Computed values

Crystal; Symmetry; System; Functional; Generalized coordinate change ΔQ, charge states 0/-1 [amu^½ Å]; max. atomic displacement, 0/-1 [Å]
alpha-Al2O3; R-3c; Mg on Al's site next to a vacancy of O, net spin 1 μB at charge 0 and 0 μB at charge -1; r2SCAN; 1.72; 0.22